Computed values

Ra2PbTeO6 [Fm-3m]
functional: HISS
electron effective mass m*: 0.37 m_0

Ta2Mo2S7Te [P3m1], neutral Ta-on-Mo antisite (site 2 of 2), 36-atom cell
functional: HSE12s
density of electronic states g(E) within roughly 0.4 eV on either side of the Fermi level: 0.394 states/eV per atom

Ga4Al3As6Sb [Cm], neutral As-on-Al antisite (site 1 of 3), 56-atom cell
functional: r²SCAN
average outward relaxation of the first-neighbor shell around the defect: 0.121 Å
maximum host-atom displacement: 0.127 Å

Hf3GeO8 [P2/m]
functional: r²SCAN
cell parameter a: 4.723 Å
length of lattice vector b: 3.153 Å
c: 9.474 Å

MgSnO2 [Pmm2]
functional: r2SCAN+rVV10
ΔEf: -1.96 eV per atom

MgCdTe₂ [R3m, no. 160], (112̄0) surface plane, 9.2 Å film
functional: r²SCAN
ionization potential: 5.81 eV

HfAu₄Hg [C2/m, no. 12]
functional: r²SCAN
remark: doubtful: it relaxed to a cell whose proportions differ from the given one's by over 8%
ΔEf: -0.29 eV per atom

Ir₅RhAl₆ [Cmmm, no. 65], (010) surface plane, 12.7 Å film
functional: r2SCAN+SOC
workfunction: 5.06 eV

Pd4Au5 [I4/mmm]
functional: MS0
density of electronic states g(E) within roughly 0.2 eV on either side of the Fermi level: 0.611 states/eV per atom

ZrSnO₄ [I4̄m2, no. 119], (100) surface plane, 5.9 Å film
functional: HISS+SOC
ionization potential: 8.03 eV

MgTi₃O₆ [R3̄, no. 148]
functional: r2SCAN+rVV10
computed smallest direct gap: 0.533 eV

CaNi4Ge6 [I-42m], (001) surface, 4.4 Å film
functional: r²SCAN
mean nearest-neighbor separation: 2.437 Å
z_max − z_min of the slab's atomic positions: 3.643 Å
smallest interatomic separation: 2.384 Å